1. bixbyite-structure Y2O3(111) fluorinated to 3.1 F per nm², reaction Y(acac)2* + F* → Y vacancy + YF(acac)2(g) at a top Y atom (originally bonded to 3 O and 3 F), 1.94 nm² supercell: r2SCAN+rVV10 (remark: not checked against measurements; a state may be metastable) E_des of the etch product 7.02 eV
2. a-Si3N4 with an areal density of 4.3 per nm² for NH2 and 4.3 per nm² for NH, Hf(NO3)4 adsorbed, 1.16 nm² supercell, gas pressure 10 Pa: transition-state theory on HSE06-D3(BJ)//r2SCAN+rVV10 (remark: not checked against measurements; one patch of a glass that a learned potential made; the slab has a lower form) log10 θeq of the intact molecule at 250 °C, neglecting reactions 0.0
3. monoclinic zirconia, O self-interstitial (O_i), charge -1, spin 1/2, about C1 symmetry, nucleus: O with 2 O at 2.04 to 2.32 Å and 3 Zr at 2.11 to 2.36 Å, part of the defect and with the most spin: HSE06 hybrid DFT (remark: this charge is never the stable one) oxygen-17 hyperfine interaction tensor eigenvalue closest to zero 39.6 MHz, ¹⁷O principal hyperfine coupling constant (middle by magnitude) 40.4 MHz, largest-magnitude principal value of the ¹⁷O hyperfine tensor -251 MHz, core spin-polarisation contribution to A_iso(¹⁷O) 85.0 MHz
4. acetic acid adsorbed on Si(110), with one H on each top Si atom, undissociated, 0.80 molecules/nm²: r2SCAN+rVV10 (remark: not checked against measurements; at best metastable, as a reacted form is lower in r2SCAN+rVV10) adsorption energy (negative if bound) -0.27 eV
5. gas-phase ion-pair formation e⁻ + SnHEt → SnEt⁺ + H⁻ + e⁻: r2SCAN-D4//ωB97X-D3(BJ) (remark: not checked against measurements) thermochemical onset at 0 K 8.65 eV
6. the gas-phase abstraction PtF6 + H → PtF5 + HF: PBE0-D3(BJ) on a saddle from the learned potential OrbMol-v2 (remark: not checked against measurements; DFT didn't confirm this saddle; strong spin-orbit coupling is left out) E_elec(TS) − E_elec(separated reactants) on the doublet surface -8.8 kJ mol⁻¹
7. bare cubic TaN(100), distorted, surface Ta atom (bonded to 5 N, and to Si of the adsorbate; 0.6 Å below the adsorbate-free surface's top heavy atom) beside reacted SiH2Cl2 (split into ClH2Si (on Ta) and Cl (on Ta)), coverage 0.65 per nm²: r2SCAN+rVV10 (remark: the thin slab distorts; the surface is metastable, as it has a lower form; other products may be lower) minimum bond distance r_min(Ta–N) 2.21 Å, longest Ta–N bond 2.31 Å, length of the Ta-Si bond to the adsorbed species 2.63 Å
8. gas-phase dissociation NHiPr⁺ (rearranged) → NiPr + H⁺, parent molecule: isopropylaminyl radical: ωB97M-V//ωB97X-D3(BJ) (remark: not checked against measurements) dissociation energy at 0 K 12.31 eV
9. gas-phase dissociative ionization e⁻ + TiF4(NCMe) → TiF3(NCMe) + F⁺ + 2 e⁻, NCMe: acetonitrile: PBE0-D3(BJ)//ωB97X-D3(BJ) (remark: not checked against measurements) thermochemical onset at 0 K 22.66 eV
10. reaction Al(N(CH3)2)3* → Al(N(CH3)2)2* + N(CH3)2* on Al-terminated Al3Ti(110): RPBE//rev-vdW-DF2 (remark: the saddle has no imaginary mode on a rigid slab; the barrier may be too low, as DFT didn't follow the whole path) barrier height from the adsorbed reactant to the transition state 0.65 eV, transition-state energy referenced to the vapour-phase reactant -0.28 eV
11. Zr vacancy on Si-terminated C49 ZrSi2(021), bulk-truncated surface: RPBE + transition-state theory with r2SCAN vibrations (remark: the same calculation in r2SCAN missed its lab check on pure metals' adatoms; its lowest form is Si vacancy plus Si on Zr's site; a lower path may exist; a lower form of the defect may exist; another, rearranged cut of this plane is lower; this ideal face wouldn't be stable in equilibrium; an unusually large prefactor, for which the harmonic approximation is untested) log10 of the defect diffusion coefficient in cm²/s at 300 °C perpendicular to [100] -34.1, log10 of the surface-layer thickness–diffusivity product for mass transport (δD, cm^3 s^-1), 100 °C, across [100], at exact stoichiometry -72.0, log10 of the surface-layer thickness–diffusivity product for mass transport (δD, cm^3 s^-1), 300 °C, across [100], at exact stoichiometry -49.6, log10 of the surface-layer thickness–diffusivity product for mass transport (δD, cm^3 s^-1), 400 °C, across [100], at exact stoichiometry -43.5
12. NHNH_ads on molybdenum (111): RPBE//rev-vdW-DF2 (remark: the same calculation in rev-vdW-DF2 missed its lab check on binding energies) Gibbs adsorption energy within the harmonic approximation at 200 °C and 10 Pa -0.94 eV, Gibbs adsorption energy within the harmonic approximation at 300 °C and 10 Pa -0.69 eV, Gibbs adsorption energy within the harmonic approximation at 400 °C and 10 Pa -0.43 eV
13. the reaction CH3NH2* → CH3NH* + H* on Si/Ti-terminated C54-TiSi2(131) (axes a < b < c): r2SCAN+rVV10//rev-vdW-DF2 (remark: not checked against measurements) reaction energy at infinite separation of the adsorbed species 0.16 eV
14. Cl⁻ formation from gaseous SiCl3(NH2) by electron-induced ion-pair dissociation, leaving SiCl2(NH2)⁺: ωB97M-V//ωB97X-D3(BJ) (remark: not checked against measurements) thermochemical onset at 0 K 8.13 eV
15. O_i in a-Ga-Zn-O (Ga:Zn = 2:1), site that at defect charge 0 hosts a peroxo group, with two O–Ga bonds of 2.06 and 2.22 Å from one O and two of 1.95 and 2.08 Å from the other: HSE06 (relaxed in HSE06) (remark: a learned potential made the glass; not checked against measurements, and a related check on crystals missed; one site in one model) correlation energy U -0.22 eV
16. a-HfO2 (6.7 OH/nm²), dimethylbis(methylcyclopentadienyl)hafnium adsorbed on a full inhibitor layer of (dimethylamino)trimethylsilane (bound by SiMe3(NMe2) + H* → SiC3H9* + C2H7N; 2.5 per nm²), 1.19 nm² supercell, gas pressure 10 Pa: transition-state theory on ωB97M-V//r2SCAN+rVV10 (remark: not checked against measurements; one patch of a glass that a learned potential made; with estimated vibrations) log10 θeq of the intact molecule at 250 °C, neglecting reactions -6.8
17. aqueous reaction HF + H16Si10 (SMILES [SiH2]1[SiH]2[SiH2][SiH]3[SiH2][SiH]1[SiH2][SiH]([SiH2]2)[SiH2]3) → H15FSi10 (SMILES F[SiH]1[SiH]2[SiH2][SiH]3[SiH2][SiH]([SiH2]2)[SiH2][SiH]1[SiH2]3) + H2, non-ionized species at 1 mol·L⁻¹ in pure water, solvent not modeled explicitly: PBE0-D3(BJ)/SMD//B3LYP-D4 (remark: checked against only a few measurements; the continuum hydrates HF too weakly) free energy of reaction ΔGr (T = 25 °C) -65.8 kJ mol⁻¹
18. reaction Ta((CH3)3CN)(N(CH3)2)3* → Ta(N(CH3)2)3* + (CH3)3CN* on Al-terminated Al3Ta(110): RPBE//rev-vdW-DF2 transition-state energy referenced to the vapour-phase reactant 1.91 eV
19. gas-phase reaction TiCl(NMe2)3 → Ti(NMe2)3 + Cl: ωB97M(2)//PBE0-D3(BJ) bond-breaking enthalpy at 298 K 489.7 kJ mol⁻¹
20. neutral Zn atom interacting with a neutral Ba atom in vacuum, lowest-lying electronic state obtained: scalar-relativistic r2SCAN energy of the highest occupied orbital at an internuclear distance of 1.3 Å -3.46 eV, energy of the highest occupied orbital at an internuclear distance of 1.4 Å -3.42 eV, energy of the highest occupied orbital at an internuclear distance of 1.5 Å -3.34 eV, energy of the highest occupied orbital at an internuclear distance of 1.6 Å -3.24 eV, energy of the highest occupied orbital at an internuclear distance of 1.8 Å -3.00 eV, energy of the highest occupied orbital at an internuclear distance of 2 Å -2.74 eV
21. Si0.5Ge0.5(100)-(2×1), with one H on each dimer atom, etch step (*Si)2(*SiH)GeF + HF(g) + H2O(g) → (*Si)2GeF2 + *SiH2 + H2O(g) (HF breaking the Ge-Si dimer bond, with H2O as the proton's relay), at a site where one Ge atom starts bonded to F at 1.76, Si at 2.40, Si at 2.41, Si at 2.45 Å, 1.22 nm² cell: ωB97M-V//r2SCAN+rVV10 (remark: r2SCAN+rVV10 missed its lab check on barriers; one random arrangement of the alloy) Ea from the adsorbed state 1.70 eV, relative energy of the transition state, with the separated reactants as zero 0.79 eV, transition-state energy relative to the adsorbed products 1.90 eV
22. polar Pca2_1 Hf0.5Zr0.5O2(001) slab between the (110) faces of two tungsten electrodes shorted together, 8 cation planes thick, ordered alloy, bcc W strained to fit the film, abrupt single-domain model, polarization counted from cubic fluorite, with 1/2 O removed and 1/2 N added for each outermost cation at its top interface, polarized away from the top interface: r2SCAN+rVV10 (remark: not checked against measurements) change in conduction band offset at the top electrode relative to the stoichiometric interface 0.03 eV
23. a shorted capacitor of tetragonal (P4mm) PbZr0.5Ti0.5O3 (001) between Pt(001) electrodes, 17 cation planes thick, ending in PbO, ordered alloy, fcc Pt strained to fit the film, abrupt single-domain model, at the interface that the polarization points toward: r2SCAN+rVV10 (remark: not checked against measurements) interplanar distance from the film's interfacial cation layer to the nearest electrode plane 2.61 Å, rumpling of the electrode's first atomic plane 0.07 Å, electrode Bader charge (half nearest the interface) -1.76 e/nm², mean QTAIM charge of the outermost O atoms in the film -1.20 e, maximum height of the film's O atoms above its outermost cation plane -0.29 Å
24. gaseous ZrPhCl3, name: trichloro(phenyl)zirconium: binary-encounter-Bethe (BEB) theory on Hartree-Fock orbitals with an ωB97M-V threshold (remark: not checked against measurements; Hartree-Fock's electronic state may differ from DFT's) maximum total electron ionization cross section σ_max 24.6 Å², electron impact energy at maximum σ_ion 74 eV
25. substitutional Sb on the Si site 3.1 Å below the Ni-terminated δ-Ni2Si(100) surface, cell edges b₀ < a₀ < c₀: BEEF-vdW on rescaled rev-vdW-DF2 geometries (remark: the same calculation in rev-vdW-DF2 missed its lab check on pure metals) solute segregation energy (zero at the corresponding site 3.5 Å deep, negative where this site is more stable) 0.00 eV
26. the aqueous reaction HF + Ge(OH)3(SGeH3) → GeF(OH)3 + SH(GeH3), undissociated molecules at 1 mol/L in pure water, no explicit solvent: DLPNO-CCSD(T)/CBS//B3LYP-D4 plus ωB97M-V/SMD solvation (remark: checked against only a few measurements; the continuum hydrates HF too weakly) free energy of reaction ΔGr (T = 25 °C) -15.1 kJ mol⁻¹
27. MoSi2 [I4/mmm], free-standing 1.13 nm thick (110) film, 5 atomic layers, with 5.6 H atoms/nm² adsorbed in an ordered layer on the top face, 300 K, current along [1-1-1]: r2SCAN meta-GGA (remark: not checked against measurements) Sharvin conductance per unit width 4.19 G₀/nm, Sharvin conductance per unit area 0.286 ×10¹⁵ S/m², per-area ballistic conductance ratio (G/A)/(G/A)_bulk 2.12, conductivity normalised by its bulk value at the same constant τ 1.52, ballistic conductance normalized to the clean-film value in the same crystallographic direction 0.912
28. α-gallium nitride, Cr dopant on a Ga site (CrGa), M_tot = 2 μ_B at q = +1, M_tot = 3 μ_B at q = 0: HISS (remark: such barriers missed their lab check, and real ones can be far lower) Marcus-theory energy barrier to electron capture, initial charge +1 0.41 eV, classical hole trapping barrier from configuration-coordinate potential energy curves, defect charge 0 before capture 0.52 eV, Marcus hole-capture barrier, q = 0 0.37 eV
29. single GeS sheet adopting the SnS crystal structure, at -4% biaxial strain, uniform polarization reversal at fixed lattice, s is the path length over all atoms: r2SCAN+rVV10 (remark: not checked against measurements; the gap closes away from the polar form, so it's sensitive to the k-mesh) energy at a distance of 0.18 Å along the path minus the initial energy 67.2 meV per 4-atom cell, energy at a distance of 0.37 Å along the path minus the initial energy 326.7 meV per 4-atom cell, energy at a distance of 0.56 Å along the path minus the initial energy 491.7 meV per 4-atom cell, energy at a distance of 0.83 Å along the path minus the initial energy 314.1 meV per 4-atom cell, energy at a distance of 1.25 Å along the path minus the initial energy 247.0 meV per 4-atom cell
30. SiCl3N(C(CH3)(NCH3))(CH3) on CoSi(100) with mixed Co–Si termination: rev-vdW-DF2 (remark: a lower, chelated state may have been missed) ΔE_ZPE,ads 0.04 eV, net atoms-in-molecules (AIM) charge of the adsorbate -0.03 e, work function change upon adsorption at one adsorbate per 1.56 nm² -0.92 eV, top harmonic vibrational frequency of the adsorbed species 3055 cm^-1
31. ordinary carbon-carbon bond near the boundary between SiO2 and the polar faces of the 4H polytype of SiC (model 4), 1.1 Å into the 4H-SiC from interface 1, the Si face, (0001), of 4H-SiC against SiO2, at a site bonded to 1 C + 3 Si: HSE06 hybrid DFT (remark: one site in one model; a metastable level; the defect moves or rebonds away from this site; this method missed its lab check) ε(+2/+1) − E_VBM, 4H-SiC 1.08 eV, ε(+2/+1) relative to the conduction band minimum of 4H-SiC, measured downward 2.06 eV, +2/+1 trap level above the valence band edge of amorphous SiO2 3.60 eV, Ec − E(+2/+1), amorphous SiO2 3.88 eV
32. tetragonal SrTiO3(001) exposing a bare SrO surface plane, etch step *OH + *OH → *O + H2O(g) (H2O forming from OH and a neighbouring OH; once the site has reacted with 2 HBr), 1.21 nm² supercell: ωB97M-V//r2SCAN+rVV10 (remark: not checked against measurements; the product is barely a minimum) reaction energy of the product desorption step 1.05 eV